First-principles data

the aqueous half-reaction [Mn(HO2)2(H2O2)(OH)(H2O)2] + e⁻ ⇌ [Mn(HO2)3(H2O)3]⁻, ligand, in any protonation state: peroxide / PBE0-D3(BJ)/SMD//B3LYP-D4 with 12 explicit outer waters (remark: the method's mean absolute error on like measurements is 0.19 V) / standard redox potential (vs. SHE) 0.21 V
O interstitial in 1:4:1 (In:Ga:Zn) amorphous In-Ga-Zn oxide, at a site where it rests at charge 0 as a peroxide ion, with O bonded to Ga at 1.84 Å, Zn at 2.04 Å, and O bonded to In at 2.22 Å, Ga at 2.28 Å, Fermi level at the conduction band minimum, against ½O2 / HSE06 (relaxed in HSE06) (remark: a learned potential made the glass; not checked against measurements, and a related check on crystals missed; one site in one model; includes a lasting rearrangement of the glass; a lower form of another sort isn't counted) / formation energy at charge -1 0.07 eV
amorphous In-Ga-Zn oxide (In:Ga:Zn = 1:3:6), Zn atom (bonded to 4 O; 2.76 Å from the defect) at an O vacancy holding two H (charge 0; as two H on metals; the missing O was bonded to 1 Ga and 3 Zn; nearest metals Ga at 1.9 Å, Zn at 2.0 Å, Zn at 2.0 Å, Zn at 2.3 Å and Ga at 3.4 Å) / DFT-r2SCAN (remark: such values missed their lab check; a learned potential made the glass) / QCC C_Q for Zn-67 36.3 MHz / asymmetry η_Q of the quadrupole coupling tensor 0.72
gas-phase dissociation MoO2(OiPr) → MoO(OiPr) + O / ωB97M-V//ωB97X-D3(BJ) (remark: not checked against measurements) / bond dissociation energy D_0 6.21 eV
t-phase Hf0.5Zr0.5O2 (P42/nmc) with 18.8% Lu (cation-site basis) and 4.69% compensating O vacancies (O-site basis), fully relaxed, single Hf13Zr13Lu6O61 SQS / r²SCAN+rVV10 (remark: this method missed its lab check; nearer to cubic than to tetragonal) / mean static k value at fixed strain 31.1 / lowest principal static dielectric constant at constant strain 27.4 / middle eigenvalue of the static dielectric tensor at fixed strain 29.4 / largest principal static relative permittivity ε^S 36.6
amorphous HfO2 bearing 6.7 OH groups per square nanometer, surface O atom (bonded to 3 Hf, and to In of the adsorbate; 2.5 Å below the adsorbate-free surface's top heavy atom) beside intact adsorbed InMe3, surface coverage 0.84 nm⁻² / r²SCAN+rVV10 (remark: one small patch, and a learned potential made the glass) / length of the shortest oxygen–hafnium bond 2.17 Å / largest bond length d(O–Hf) 2.31 Å / O–In(ads) bond length 2.35 Å
HCl on H-terminated 4H-SiC(000-1), all top-layer C dangling bonds capped by H, associative (non-dissociative) adsorption at 1.02 nm⁻² / rev-vdW-DF2//r²SCAN+rVV10 (remark: not checked against measurements) / ΔE_ads (negative means binding) -0.16 eV
Rh(acac)(cod) adsorbed on Rh(211) precovered with 11.2 H per nm², 1.78 nm² cell, acac: acetylacetonate, cod: 1,5-cyclooctadiene / rev-vdW-DF2 / maximum Rh-C bond length within the adsorbate 2.15 Å
clean (110) surface of tungsten, full inhibitor layer of p-toluidine (bound by toluidine → C7H8N* + ½ H2), lateral cell area 1.48 nm², 2.0 molecules per square nanometre / RPBE//r²SCAN+rVV10 (remark: r2SCAN+rVV10 missed its lab check on layers' densities and losses) / mean per-molecule reaction energy (ΔE) -0.26 eV / ΔE_r of re-attaching the weakest-held molecule 0.84 eV
one Si atom filling a monovacancy 4.6 Å beneath the Ta(110) surface / r²SCAN+rVV10 on rescaled rev-vdW-DF2 geometries (remark: the same calculation in rev-vdW-DF2 missed its lab check on pure metals) / Si_Ta defect formation energy with chemical potentials from solid Si and solid Ta -0.63 eV
reactant complex of the gas-phase ligand exchange SiH(N(CH3)2)3 + AlH3 → SiH2(N(CH3)2)2 + AlH2(N(CH3)2), S = 0 / ωB97X-D3(BJ) / S − ΣS(free reactants) at 298 K, 1 bar -168.3 J/(mol K) / Hirshfeld partial charge summed over the first reactant's atoms 0.32 e
gas-phase dissociative ionization e⁻ + MeNHNH2 → NHMe + NH2⁺ + 2 e⁻, parent molecule: methylhydrazine / CCSD(T)//ωB97X-D3(BJ) / 0 K thermochemical limit for the reaction 13.78 eV
reaction Zn(N(CH3)2)(C2H5)* → Zn(N(CH3)2)* + C2H5* on Mo(110) / harmonic transition-state theory on RPBE//rev-vdW-DF2 / log10 k_fwd (s⁻¹) at 200 °C 4.9 / log10 k_fwd (s⁻¹) at 300 °C 6.1 / log10 k_fwd (s⁻¹) at 400 °C 6.9 / lg(k_rev/s⁻¹) at 300 °C, site-normalised, unit coverages 5.6 / log10 of the reactive sticking probability at 300 °C -0.2
gaseous PbF4, name: lead tetrafluoride / ωB97M-V without VV10//ωB97X-D3(BJ) (remark: not checked against measurements) / isotropic static electronic polarizability 6.01 Å³
low-density non-crystalline InGaZnO4 (mass density 5.24 g/cm³), In atom (bonded to 5 O at 2.00 to 2.33 Å), undefected host, quenched structure no. 1 / LAK on r²SCAN geometries (remark: such values missed their lab check, which had only other elements; a learned potential made the glass) / C_Q(¹¹⁵In) 344 MHz
Cl substituting for Sc at the coincidence interface of Al3Sc(111) with two sheets of graphene, most stable site, one solute atom per 0.87 nm², matched at 3:16 surface cells, rotated by 30°, graphene strained by 1.8% and 1.8% / r²SCAN+rVV10 (remark: an idealized interface, with no sites tried inside the graphene) / closest Cl-Al separation at the solute atom 2.32 Å / closest Cl-C separation at the solute atom 2.95 Å / Cl solute charge from Bader analysis -0.97 e / Voronoi atomic volume of segregated Cl 24.0 Å³